uncoated rutile-phase TiO2(110), ordered monolayer of the carboxylic acid C19H38O2 (R-COOH → RCOO* + H*, R = octadecyl, H* on a surface anion), 3.49 molecules per nm², 2 per cell; rev-vdW-DF2 (remark: not checked against measurements; sensitive to the slab's thickness); average reaction energy per adsorbate (uncoated surface and gas as reference, negative = favourable): -3.02 eV; areal reaction energy ΔE/A (uncoated surface and gas as reference, ΔE < 0 favorable): -10.5 eV/nm²
thermal ALD of RuAl on Al/Ru-terminated RuAl(110) from Ru(tmm)(CO)3, then AlH(CH3)2, doses: 10 Pa for 2 s then 100 Pa for 10 s, with 5 s purges, tmm: trimethylenemethane; a mean-field microkinetic model on RPBE//rev-vdW-DF2 (worse than guessing on published processes) (remark: this model missed its lab check; the model has no sink for the precursor's carbon, so any that stays limits growth; no growth of RuAl, with solid C favoured; that may be false, as this functional puts deposition too far uphill); net Al deposition per ALD cycle at 100 °C: 0.00 atoms/nm²; net Ru deposition per ALD cycle at 100 °C: 0.00 atoms/nm²; net Al deposition per ALD cycle at 300 °C: 0.00 atoms/nm²; net Ru deposition per ALD cycle at 300 °C: 0.00 atoms/nm²; net Al deposition per ALD cycle at 400 °C: 0.00 atoms/nm²; net Ru deposition per ALD cycle at 400 °C: 0.00 atoms/nm²
the first intermediate in the aqueous cleavage of the Si-N bond of SiF3-NHSiH3 (a cluster model of silicon nitride) by HF2⁻, 2 further explicit waters, etchant at 1 mol/L, associative path; at this point: adduct; B3LYP-D4/C-PCM; length of the Si–N bond to the leaving group: 1.729 angstrom
β-Si3N4(0001) surface terminated with 6.0 NH2 and 6.0 NH per nm², band of the rock of NH2 bonded to Si (the 3rd highest in wavenumber of 3 such; one mode per cell) at the reacting site after the step N-H* + Hf(NMe2)4 → N-Hf(NMe2)3* + HNMe2, 1.5 nm² cell; DFT (PBEsol) (remark: not checked against measurements; the product may have lower forms; rough, from few k-points); total in-plane IR intensity per cell (both components added): 180 km/mol
Ni3Si (Pm-3m, #221), substitutional germanium on the nickel site, rich limits set by the pure elements or spontaneous vacancies, ignoring other compounds; RPBE on r²SCAN geometries (remark: not checked against measurements); solution energy of Ge under Ni-rich conditions, relative to bulk Ge: 0.67 eV; solution energy of Ge under Si-rich conditions, relative to bulk Ge: 0.11 eV
a-InGaO (In:Ga = 1:2), Ga atom (bonded to 5 O; to 6 O without the defect; 2.01 Å from the defect) at an O vacancy (charge +2; the missing O was bonded to 2 In and 1 Ga; nearest metals Ga at 2.0 Å, In at 2.1 Å, In at 2.5 Å, In at 3.0 Å and In at 3.2 Å); LAK on r²SCAN geometries (remark: such values missed their lab check; a learned potential made the glass; the sign means little, as η is near 1); ⁷¹Ga quadrupolar coupling constant C_Q: 17.2 MHz
hydrogenated amorphous silicon carbide (SiC:H) with 42% H (modelled as Si40C44H60), reaction Si-CH3 + HBr → Si-Br + CH4 of one molecule with one Si-CH3 bond, at one 1.87 Å bond picked for a low transition state, with the attacked Si bonded to 1 H and 3 C, and the leaving C to 3 H and 1 Si at angles of 107°, 112° and 114° to the bond; PBE0-D3(BJ) on r²SCAN+rVV10 geometries (remark: the same calculation in r2SCAN+rVV10 missed its lab check on reaction energies; the glass is a bond-switching model); reaction energy (relative to the gas-phase molecule and pristine glass, by-product in the gas phase, negative if exothermic): -1.26 eV
α-Ga2O3 (R-3c) with Si on 6.25% of the Ga sites (2.6×10²¹ cm⁻³), periodic array of neutral dopants, at the undoped r2SCAN lattice, no spin-orbit coupling; TASK on r²SCAN geometries (remark: not checked against measurements); valence-band shift ΔEv relative to the undoped crystal, aligned at the host cores: -0.027 eV; Bloch spectral weight of the VB edge: 91 %; fraction of the valence band edge state on silicon: 0.1 %; change in CBM energy due to doping, with the host atom cores as reference: -0.189 eV; spectral weight PKm(k) of the conduction band edge state: 99 %; Si contribution to the conduction band minimum: 1.8 %
SiH3N(CH3)2 adsorbed on Ru/Si-terminated CsCl-type RuSi(110) precovered with 2.1 tmm per nm², 0.97 nm² cell, tmm: trimethylenemethane; r²SCAN+rVV10//rev-vdW-DF2 (remark: the same calculation in rev-vdW-DF2 missed its lab check on clean surfaces; an adsorbed state may be short-lived; it may split as it lands); adsorption energy (negative values indicate binding): -2.05 eV; change in E_ads with respect to the pristine surface (positive = less strongly bound): 0.27 eV
Rh (Fm-3m, #225), interstitial carbon paired with off-centre substitutional fluorine on the rhodium site, 108-site supercell; RPBE on rescaled r²SCAN geometries (remark: not checked against measurements; may include binding to the vacancy beside F; only an order of magnitude, with no vibrational entropy); equilibrium log₁₀[c_pair/(c1 c2)] in dilute solution at 100 °C (c1 and c2 for unpaired atoms, all concentrations per host atom): 5.3; equilibrium log₁₀[c_pair/(c1 c2)] in dilute solution at 400 °C (c1 and c2 for unpaired atoms, all concentrations per host atom): 3.2
In-decorated Mo(110)–bcc Ta(110) coincidence interface, one solute atom per 0.63 nm², matched at 9:8 surface cells, rotated by 19.5°, Ta strained by 1.1% and 1.1%; DFT (PBEsol) (remark: the same calculation in r2SCAN missed its lab check; an idealized interface, with no sites tried inside the Ta; an atom of the conductor has entered the other material); solute-induced change in the work of separation per solute atom in the Rice-Wang model, solute on the Ta side after fracture (negative = embrittling): -1.36 eV
α-Al2O3 (R-3c, #167), complex formed by substitutional calcium on the aluminum site and substitutional carbon on the aluminum site, charge -3, spin 1/2, about C1 symmetry, nucleus: O with 4 Al at 1.85 to 1.99 Å, 2.39 Å from the atom with the most spin; HSE06 hybrid DFT; smallest-magnitude principal value of the ¹⁷O hyperfine tensor: -16.1 MHz; ¹⁷O A-tensor eigenvalue of intermediate magnitude: -16.4 MHz; largest-magnitude principal value of the ¹⁷O hyperfine tensor: -31.8 MHz; core contribution to the ¹⁷O Fermi contact term: 3.70 MHz
interstitial H in amorphous In-Si oxide (In:Si = 5:1), charge +1, as a hydroxyl whose O is bonded to In at 2.11 Å, In at 2.26 Å, In at 2.33 Å, with the next O 1.59 Å from H; r2SCAN meta-GGA (remark: a learned potential made the glass; this method's wavenumbers just missed their lab check); ω(O-H), harmonic stretch: 2769 cm-1; d(O–H): 1.014 angstrom; net Bader charge of H: 0.61 e
wurtzite AlN, complex formed by the aluminum vacancy and substitutional sulfur on the nitrogen site, charge +1, spin 3/2, about Cs symmetry; HSE06 hybrid DFT (remark: the ground state is unsure); spin population summed over all Al atoms: 0.06 electrons; spin population summed over all N atoms: 2.79 electrons; spin population summed over all S atoms: 0.15 electrons
the aqueous cleavage of the Si-O bond of SiF3-OSiH3 (a cluster model of SiO2) by H3PO4, 4 further explicit waters, etchant at 1 mol/L, associative path; LC-ωPBE-D3(BJ)/SMD//B3LYP-D4 (remark: this method missed its lab check); relative Gibbs energy of the pre-reactive complex (25 °C, separated reactants as zero): 18.8 kJ mol⁻¹; first transition-state free energy referenced to the reactants at infinite separation (silicon–oxygen bond formation, 25 °C): 21.5 kJ mol⁻¹; Gibbs free energy at 25 °C of adduct intermediate Int1 referenced to the infinitely separated reactants: -1.0 kJ mol⁻¹; Gibbs energy at 25 °C of the second transition state, where the silicon–oxygen bond forms, referenced to infinitely separated reactants: 30.8 kJ mol⁻¹; free energy of intermediate 2 (an adduct) with respect to the isolated reactants at 25 °C: 3.0 kJ mol⁻¹; free energy of adduct intermediate IM3 with respect to the isolated reactants at 25 °C: 13.8 kJ mol⁻¹
4H-SiC (P63mc, #186), interstitial chlorine, 4H polytype, charge +1; PBEsol (partly with r²SCAN force constants) + T-matrix (remark: not checked against measurements; the defect's scattering is probably a little low; a charged defect's resonance can depend on the cell's size); lowest phonon resonance frequency (sharp or broad resonance) in the scattering phase shifts: 4.6 THz
amorphous SiO2 with an OH coverage of 4.1 nm⁻², etch step (*O)2Si(OH)2 + HF(g) + H2O(g) → (*O)SiF(OH)2 + *OH + H2O(g) (HF breaking the Si-O back bond, with H2O as the proton's relay), at a site where one Si atom starts bonded to O at 1.60, O at 1.63, O at 1.64, O at 1.64 Å, 1.45 nm² cell; rev-vdW-DF2//r²SCAN+rVV10 (remark: r2SCAN+rVV10 missed its lab check on barriers; one patch of a glass that a learned potential made; one site of one small amorphous model; the surface is metastable, as it has a lower form); barrier height measured from the adsorbed state: 0.95 eV; TS energy relative to separated reactants: -0.42 eV; reverse barrier from the adsorbed products: 0.65 eV
α-Ge, complex formed by substitutional nitrogen and substitutional nitrogen, at the measured lattice, charge 0, D3d symmetry, local vibrational mode: the 2nd highest of 3, shared by the defect's N and N, 2-fold degenerate; DFT (PBEsol) (remark: the cell may be too small); harmonic vibrational frequency (64-site supercell, single k-point): 573 cm-1
zinc-blende CdTe (F-43m, #216), substitutional fluorine on the tellurium site, in its lowest form at each charge; r2SCAN meta-GGA (remark: not checked against measurements); transition level (1+/1-) above Ev: 1.07 eV; rate of change with pressure of ET − EV for the (+1/-1) level: -133 meV/GPa; pressure coefficient of the (+1/-1) transition level relative to the conduction band, as depth below the CBM: 213 meV/GPa
clean diamond C(100)(2×1), symmetric-dimer reconstruction, Cl atom (bonded to Hf, and to C of the surface) of intact adsorbed HfCl4, coverage 0.99 per nm²; PBEsol ΔSCF on r²SCAN+rVV10 geometries (remark: not checked against measurements; a lower magnetic state wasn't used); Cl 2p3/2 BE shift (reference: Cl attached to Hf in HfCl4 vapor): -0.36 eV
AlH3I adsorbed on the Al/Cu-terminated (001) surface of η2-CuAl, indexed with b < c < a; RPBE//rev-vdW-DF2 (remark: the same calculation in rev-vdW-DF2 missed its lab check); formation energy (reference species: Al(s), HI(g), H2(g)): -2.13 eV
Si2N2O (amorphous), reaction Si-N + HCl → Si-Cl + H-N of one molecule with one Si-N bond, at one 1.72 Å bond picked for a low transition state, with the attacked Si bonded to 1 O and 3 N, and the leaving N to 3 Si at angles of 87° and 122° to the bond; transition-state theory on r²SCAN+rVV10 (remark: not checked against measurements; a learned potential made the glass; the highest of 2 saddles; the attacked bond doesn't fully break; no tunnelling or back reaction); decadic logarithm of the kinetic prefactor in s⁻¹ with the zero-point vibrational term at 25 °C: 13.8; log10(k/s⁻¹) at 400 °C, with the molecule already next to the bond: 12.4; log10(r/s⁻¹) for the per-bond rate r at 400 °C and an equilibrium gas pressure of 1 bar: 2.5; decadic logarithm of the kinetic prefactor in s⁻¹ with the zero-point vibrational term at 400 °C: 13.2; log10(k/s⁻¹) at 900 °C, with the molecule already next to the bond: 12.6; log10(r/s⁻¹) for the per-bond rate r at 900 °C and an equilibrium gas pressure of 1 bar: 3.8
ZnO:V (P6₃mc) with [V] = 5.9×10²⁰ cm⁻³ (1.39% of Zn sites), periodic array of neutral dopants, at the undoped r2SCAN lattice, no spin-orbit coupling; TASK on r²SCAN geometries (remark: not checked against measurements); computed average majority-spin V d-level energy in the gap above the valence-band edge: 1.47 eV; computed onset of the majority-spin V d-derived gap states above the VBM: 1.47 eV; computed majority-spin V d gap-level top, E − E_VBM: 1.48 eV; percent occupancy of the majority-spin V d level in the forbidden gap: 100 %; V site-projected fraction of the majority-channel V d-like gap level: 81 %
amorphous In-Zn oxide (In:Zn = 2:1), O atom (neighbours Zn at 2.04 Å (which has 4 O), In at 2.11 Å (5 O), In at 2.18 Å (6 O)), defect-free, quenched sample 4, 1 eV broadening, energy scale calibrated to ZnO's measured peak; r²SCAN with half a core hole (remark: not checked against measurements; a learned potential made the glass); O K-edge absorption intensity at the top of peak 1 of 4 (as a cross section): 1.05 Mb; absolute height of the 2nd of 4 peaks in the oxygen K-edge absorption spectrum: 0.77 Mb; absolute height of the 3rd of 4 oxygen K-edge absorption peaks: 0.84 Mb; absolute height of the 4th of 4 oxygen K-edge XAS peaks: 0.50 Mb